When As2Te2Se in #166 is calculated with r2SCAN+D4, the bulk modulus is 33 GPa.

When TiO2 in Cmcm is calculated with r2SCAN meta-GGA, the bulk modulus is 199 GPa. When TiO2 (rutile, P42/mnm) is measured, the bulk modulus is 203 GPa (powder, isothermal, K' assumed 4, cubic anvil press XRD).

We ran r2SCAN meta-GGA on β-Si3N4 in P63/m and found that its G-modulus is 131 GPa and its tensile modulus is 336 GPa. As measured, it has a shear modulus of 122 GPa (β, ceramic, hot-pressed, directional average) and a Young's modulus of 304 GPa (β, ceramic, sintered).

When Bi2HgO4 in #14 is calculated with HSE06 hybrid DFT, the calculated minimum direct band gap is 3.16 eV.

We ran r2SCAN meta-GGA on Ti4Si3As5 in #111 and found that its G-modulus is 99 GPa and its tensile modulus is 237 GPa.

We ran r2SCAN meta-GGA on the (201) facet of Mg2In2O5 in #55 (remark: may be polar) and found that its E_surf is 1.61 J m⁻².

When a neutral O vacancy (V_{O}) in Ba3Fe2O7 in #139 is calculated with r2SCAN+U, the ΔM_tot per vacancy is 2 μ_B.

We ran r2SCAN meta-GGA on NaCd2Ta2N5 in Cmc21 and found that its volume is 15.4 Å3/atom.